| formula | system | functional | result |
|---|---|---|---|
| the fifth intermediate in the aqueous oxidation of the In-P bond of In(OH)2(H2O)-PH2 (a cluster model of InP) by H2O2 | 2 further explicit waters, etchant at 1 mol/L, multistep oxidation; at this point: with the bond whole and a new group other than water on the metal after the oxidant has split | B3LYP-D4/C-PCM | interatomic distance r(In-P) for the bond to the departing group 2.546 Å |
| the second transition state in the aqueous cleavage of the In-P bond of In(OH)2(H2O)-PH2 (a cluster model of InP) by H2SO4 | 3 further explicit waters, etchant at 1 mol/L, its parts already together, a path on which the metal first binds the new group; at this point: In-O forms | B3LYP-D4/C-PCM | interatomic distance r(In-P) for the bond to the departing group 2.570 Å; imaginary frequency (absolute value) 42 cm⁻¹; incipient In–O bond length 3.330 Å; forming bond–leaving group bond angle 58 degrees |
| third transition state of In-P bond oxidation in an In(OH)2(H2O)-PH2 cluster representing InP, by H2O2 in water | 2 further explicit waters, etchant at 1 mol/L, multistep oxidation; at this point: 2 H transfers | B3LYP-D4/C-PCM | interatomic distance r(In-P) for the bond to the departing group 2.549 Å; imaginary frequency (absolute value) 744 cm⁻¹ |